Computed values

Compound, System, Theory, N↑ − N↓ summed over all Mo atoms [electrons], N↑ − N↓ summed over all Si atoms [electrons]
silicon (Si), "substitutional Mo (MoSi), charge -1, spin 1/2, about D2d symmetry", DFT-HSE06, 1.01, -0.01